First-principles data

Q: What does optB88-vdW//rev-vdW-DF2 give for an adlayer of NH on Al-terminated Al3Ta(110) (1.4 nm² cell) (remark: not checked against measurements; the surface itself rearranges; lies above a mixture of thinner and denser layers in rev-vdW-DF2)?
A: The mean formation energy per adsorbate (8.6 per nm², against NH3(g) and H2(g)) is -0.80 eV.

Task: estimate the RPBE//rev-vdW-DF2 result for an adlayer of Cp on Si-terminated C54-TiSi2(111) (1.82 nm² cell) (remark: not checked against measurements; lies above a mixture of thinner and denser layers in rev-vdW-DF2).
Answer: mean formation energy per adsorbate (2.8 per nm², against CH4(g) and H2(g)) 6.99 eV